Computed values

| compound | case | experimental value | theory | remark | result |
|---|---|---|---|---|---|
| InSb (110) [F-43m]/Mg2SiO4 (010) [Pnma] | - | - | r2SCAN+rVV10 | - | work of separation W_sep 0.82 J/m2; closest atomic contact across the interface 2.12 Å; interfacial dipole energy 0.41 eV |
| Si_Ge substitutional impurity at the TiGe2(010)∥Ge(001) interface | 1.24×10¹⁴/cm² | - | HSE06 | the contact is strongly strained; an idealized interface; the same calculation in r2SCAN failed its lab check | interfacial segregation energy (Ge bulk reference) -0.10 eV; interface segregation energy with respect to a bulk-like site in TiGe2 -0.04 eV; partition energy in TiGe2 relative to Ge -0.06 eV |
| cubic perovskite-type SrMoO3 (110)/Sn (100) interface | - | - | r2SCAN+rVV10 | - | work of separation W_sep 1.06 J/m2; work of adhesion (lesser of the work of separation and twice the metal surface energy) 1.06 J/m2; Young contact angle θ_Y 38 °; equilibrium interface separation d_eq 2.18 Å |
| LaPd3 (111) [Pm-3m] on a FeP2 (001) [Pnnm] substrate | - | - | r2SCAN+rVV10 with HSE06 band edges | this method failed a lab check: a barrier's change between two metals on one substrate | electron barrier height 0.70 eV; hole barrier height 0.92 eV |
| N-terminated ε-Fe2N-type Ta2N (11−21)/La (001) interface | - | - | r2SCAN+rVV10 | - | equilibrium interface separation d_eq 1.50 Å |
| Ta3Zr/amorphous HfSiO4 stack | - | - | r2SCAN with HSE06 band edges | a learned potential made the glass; doubtful | hole barrier height 4.768 eV |
| GaN (000-1)–TaB interface | - | - | r2SCAN with HSE06 band edges | this method failed its lab check | electron barrier height -0.07 eV; hole barrier height 3.22 eV |
| a-SiO2/largely crystalline HfO2 stack with a dipole layer of 75% Zr/25% Ge oxide | - | - | r²SCAN | a learned potential made the glass | ΔVt -0.097 V; added thickness 2.653 Å; formation energy per cation from the crystalline oxide 0.347 eV |
| largely disordered Hf3Cu/amorphous Al2O3 stack, with 2 O/nm² at the interface | - | - | r2SCAN with HSE06 band edges | a learned potential made the glass; doubtful | hole barrier height 4.674 eV |
| MgO (100) [Fm-3m]/HfN (100) [Fm-3m] | - | - | r2SCAN+rVV10 | this method missed its lab check | static relative permittivity of the film normal to the interface 9.81 |
| β-Ga2O3 (010)–TiN interface | - | TiN on Ga2O3 (β): Schottky barrier for electrons = 0.98 eV (3e+17 carriers per cm³, n-type, TiN by ALD at 350 C, ideality factor 1.09, I-V) | r2SCAN with HSE06 band edges | this method failed its lab check | electron barrier height 0.14 eV; hole barrier height 4.05 eV |
| NdSb (100) [Fm-3m] on an InAs (110) [F-43m] substrate | - | - | r2SCAN+rVV10 with HSE06 band edges | this method failed a lab check: a barrier's change between two metals on one substrate; 4f levels left out | electron barrier height -0.51 eV; hole barrier height 0.80 eV |